Computed values

formula  symmetry  functional  mean atomic volume [Å³ per atom]
ordered InSb0.5As0.5  P-4m2  LAK  34